First-principles data

compound & system & method & remark & internuclear distance of the fluorine-chlorine bond [Å] & F(adsorbate)-Ti(surface) bond distance [Å] & height z (z = 0 at the top heavy atom of the adsorbate-free surface) [Å] \\
\hline
TiO₂(001) (anatase, hydroxylated, terminal OH at 4.7 nm⁻²) & F atom (bonded to Cl, and to Ti of the surface) of intact adsorbed ClF3, surface coverage 0.78 nm⁻² & r2SCAN+rVV10 & the real surface's full reconstruction is left out; partly dissociated, with a bond stretched by over 18% & 1.74 & 2.27 & 0.4 \\